{"compound": "Cr₂F₇", "space_group": "No. 74", "method": "r2SCAN+U", "highest phonon frequency ω_max [cm^-1]": 805, "highest zone-center longitudinal optical phonon frequency [cm^-1]": 805, "average phonon frequency [cm^-1]": 334, "Debye temperature ΘD based on the mean phonon frequency ⟨ω⟩ [K]": 640, "largest frequency gap in the phonon band structure [cm^-1]": 62, "ZPE [meV/atom]": 62.1}
{"compound": "Sr2Ga2SiO7", "space_group": "P21", "method": "r2SCAN meta-GGA", "highest phonon frequency ω_max [cm^-1]": 1034, "highest zone-center longitudinal optical phonon frequency [cm^-1]": 1032, "average phonon frequency [cm^-1]": 384, "Debye temperature ΘD based on the mean phonon frequency ⟨ω⟩ [K]": 737, "largest frequency gap in the phonon band structure [cm^-1]": 105, "ZPE [meV/atom]": 71.5}